Computed values

When Y$_3$Ru$_4$Ga$_4$ intermetallic (Immm, #71) is calculated with r2SCAN, the number of 4p electrons per gallium atom in filled states is 2.1 and the occupied Ga 4p band centre relative to E$_F$ is -2.64 eV.
We ran r2SCAN on Ag$_3$B$_5$O$_9$ (P2$_1$2$_1$2$_1$, #19) and found that its number of 4d electrons per silver atom in filled states is 9.9, its silver 4d band centre (filled states only, valence band top at zero) is -2.07 eV, its number of 2p electrons per boron atom in filled states is 1.1, its boron 2p band centre (filled states only, valence band top at zero) is -6.38 eV, its number of 2p electrons per oxygen atom in filled states is 4.9 and its oxygen 2p band centre (filled states only, valence band top at zero) is -4.27 eV.
We ran r2SCAN on YAuGa intermetallic (Imm2, #44) and found that its number of 4p electrons per gallium atom in filled states is 2.6 and its occupied Ga 4p band centre relative to E$_F$ is -2.74 eV.
We ran r2SCAN on La2NiIr (Amm2) and found that its number of 5d electrons per lanthanum atom in filled states is 2.2, its occupied La 5d band centre relative to E$_F$ is -2.36 eV, its number of 4f electrons per lanthanum atom in filled states is 0.2, its occupied La 4f band centre relative to E$_F$ is -1.80 eV, its number of 3d electrons per nickel atom in filled states is 8.9 and its occupied Ni 3d band centre relative to E$_F$ is -1.65 eV.